DFT results

Calculations on AlFe5V4 in P4/mmm, tetragonal with PBEsol yield a volume of 11.4 Å3/atom.
Calculations on Zn2CdHg2Se2Te3 in P1 (P1 order with 59% unlike pairs) with PET-OMAD-S (machine-learned potential) yield a volume of 29.3 Å3/atom.